* TiMn₂Ga₅ (No. 139), (100) facet, film 3.8 angstroms in thickness: HSE06 net spin moment 1.16 μ_B/atom
* ordered In₀.₁₂₅Ga₀.₇₅Al₀.₁₂₅N (No. 216), neutral Ga vacancy (V(Ga)), cell size N_atoms = 32: HSE06 calculated largest spacing between adjacent energy levels near the Fermi level 0.760 eV, calculated highest occupied to lowest unoccupied eigenvalue gap 0.746 eV, total magnetic moment per cell 1 Bohr magnetons, maximum site-projected spin moment 0.545 Bohr magnetons
* SrCd₂Ge₂ (No. 139), (100) facet, film 4.5 angstroms in thickness: rev-vdW-DF2 DOS within ~0.2 eV of EF 0.398 states/eV per atom
* Ca4PBr5 (C2/m): MACE-MPA-0 (machine-learned potential) (remark: without LO-TO splitting) top zone-centre optical mode 263 cm⁻¹
* Nb4BC7 (P-6m2): HSE06 DOS within ~0.4 eV of EF 0.264 states/eV per atom, highest Γ-point phonon frequency of the simulation cell 1151 cm⁻¹
* YTeBr (No. 59): rVV10 formation energy per atom -1.74 eV per atom
* Mg2LaPt2 (I4/mmm): r2SCAN unit-cell edge length a 4.122 Å, cell length c 12.44 Å, crystal density 9.077 g/cc, average nearest-neighbor distance 2.803 Å, shortest interatomic distance 2.698 Å
* Zr₃PtCu₂Al₃ (No. 189), (10-10) facet, film 11.4 angstroms in thickness: HSE06 (remark: doubtful: it includes the strain energy of another functional's geometry) surface energy σ 2.17 J/m^2